{"compound": "Ga₂AlTe₄", "space_group": "I-42m", "method": "HISS+SOC", "electronic density of states near the Fermi level (within about 0.4 eV) [states/eV per atom]": 0.346}
{"compound": "Hf₃Ir₅B₂", "space_group": "P4/mbm", "system": "Co(Ir) (4-fold site), sublattice concentration 1/20", "method": "LDA", "electronic density of states near the Fermi level (within about 0.4 eV) [states/eV per atom]": 0.342}